DFT results

Compound  Case  Functional  Remark  Result
reaction Sc(Me-amd)Cp2* + H* → ScCp2* + HMe-amd* on Sc/Si-terminated ScSi(010) (axes c < a < b)  HMe-amd: N,N'-dimethylacetamidine, Me-amd: N,N'-dimethylacetamidinate  optB88-vdW//rev-vdW-DF2  this method puts whole depositions too far uphill; an adsorbate's ring lies on the surface, and has nearly left its metal  ΔE of reaction with adsorbates at infinite separation 1.23 eV
4H-SiC(0001) with a monolayer of H (one on each outermost Si atom)  etch step (*C)2SiF2 + HF(g) + H2O(g) → (*C)SiF3 + *CH + H2O(g) (HF breaking the Si-C back bond, with H2O as the proton's relay; once the site has reacted with 1 HF), 0.98 nm² cell  r2SCAN+rVV10  not checked against measurements; on the hexagonally stacked one of this polytype's two terraces  ΔE<sub>rxn</sub> (separated reactants → separated products, best site found) -0.97 eV
low-cristobalite SiO<sub>2</sub>(101) carrying 4.9 single (Q³) SiOH groups per 100 Å²  reaction O-H* + Si2Cl6 + NMe3 → O-Si(SiCl3)Cl2* + NMe3·HCl (first ligand exchange; SiCl3 = trichlorosilyl), 1.63 nm² cell  r2SCAN+rVV10  not checked against measurements; other bonds change too  reaction energy with reactants and products at infinite separation -1.32 eV; reaction energy from isolated reactants to adsorbed products (before desorption) -2.73 eV; energy required to desorb the gaseous product 1.41 eV
reaction Rh(C2H4)2(Cp)* → Rh(C2H4)2* + (Cp)* on Rh(100)  -  rev-vdW-DF2  this method puts whole depositions too far uphill; an adsorbate's ring lies on the surface, and has nearly left its metal  ΔE of reaction with adsorbates at infinite separation -1.25 eV